Simulation summary

When a sheet of GaTe (+1.5% biaxial strain in its plane) is calculated with HSE06, the ionisation energy is 5.65 eV. We ran PBEsol on MnP-type TeZr and found that its mean density of states in a window of roughly ±0.2 eV centred on E<sub>F</sub> is 0.393 states/eV per atom. We ran LDA on ClH<sub>2</sub>In [No. 191] and found that its mean density of states in a window of roughly ±0.2 eV centred on E<sub>F</sub> is 0.155 states/eV per atom and its avg. Fermi velocity v<sub>F</sub> is 9.945 10⁵ m/s. When AuAgO8Br2 [R3m] is calculated with MACE-MPA-0+D3(BJ) (machine-learned potential), the frequency of the lowest Γ-point optical mode (negative values denote imaginary frequencies) is -68.31 1/cm. When a sheet of TaWS2Se2 is calculated with PBE+SOC, the mean density of states in a window of roughly ±0.2 eV centred on E<sub>F</sub> is 0.463 states/eV per atom. When AsBe<sub>2</sub>K<sub>2</sub>Sb [No. 187] is calculated with LDA (remark: doubtful), the elastic constant C<sub>44</sub> is 22.69 GPa, the ν<sub>VRH</sub> is 0.206, the longitudinal sound velocity v<sub>l</sub> (polycrystalline) is 5.020 km s⁻¹, the v<sub>t</sub> (polycrystal) is 3.053 km s⁻¹ and the Debye temperature derived from elastic moduli is 351.7 K. When CSi [No. 119] is calculated with r2SCAN (remark: doubtful), the mean density of states in a window of roughly ±0.2 eV centred on E<sub>F</sub> is 0.251 states/eV per atom. When CoF<sub>6</sub>K<sub>3</sub> [No. 225] is calculated with LDA (remark: doubtful: it includes the strain energy of another functional's geometry), the heat of formation is -2.59 eV atom⁻¹. We ran PBE on AsInV [No. 5] and found that its mean density of states in a window of roughly ±0.2 eV centred on E<sub>F</sub> is 0.612 states/eV per atom. When PbSi [No. 194] is calculated with SevenNet-l3i5 (machine-learned potential), the incompressibility is 39 GPa. We ran PET-MAD-S 1.6 (machine-learned potential) on Mo2CSi [R-3m] (remark: without LO-TO splitting) and found that its maximum zone-center phonon frequency (no LO-TO splitting) is 605 1/cm. When Sr2TlAsI2 [P-6m2] is calculated with PBE (remark: doubtful), the average electronic part of the relative permittivity is 7.340. When GeN<sub>2</sub>Zn [No. 166] is calculated with vdW-DF2, the heat of formation is 0.24 eV atom⁻¹. When AsB<sub>6</sub>N<sub>5</sub> [No. 155] is calculated with r²SCAN+rVV10, the cell volume per atom is 10.6 Å³/atom. We ran PBE on CsSrI3 [Pm-3m] (remark: without LO-TO splitting) and found that its maximum zone-center phonon frequency (no LO-TO splitting) is 130 1/cm. We ran HSE06 on cubic Ag2O [Pn-3m] (-1.5% biaxial strain in the (001) plane, other dimensions held) and found that its computed band gap E<sub>g</sub> is 1.28 eV. In the lab, unstrained Ag2O (Pn-3m) shows a band gap of 1.4 eV.